Computed values

* MgO(111) bearing 13.1 bridging OH per nm², gain peak (mostly the antisymmetric N-C stretch of CH3 bonded to N) in the infrared difference spectrum (after less before, reacting groups only, field normal to the surface, 20 cm-1 line width) of the step O-H* + Hf(NMe2)4 → O-Hf(NMe2)3* + HNMe2, supercell cross-section 0.9 nm²: r2SCAN+rVV10 (remark: such values missed their lab check in r2SCAN+rVV10; the product may have lower forms) harmonic wavenumber 1153 cm-1